MnSb2F12 (space group P-1) was studied in r²SCAN+U+rVV10, where its density-of-states mass md* for holes equals 17 m₀, its NV (300 K) equals 1.8e+21 cm⁻³ and its valence-band separation Ev1 − Ev2 within the VBM spin channel equals 0.00 eV. Within r²SCAN+rVV10, iridium tetraiodide (IrI4) (space group C2/m) is found to have a density-of-states mass md* for holes of 1.0 m₀, a NV (300 K) of 2.6e+19 cm⁻³ and an energy separation between the two highest valence bands of 0.23 eV.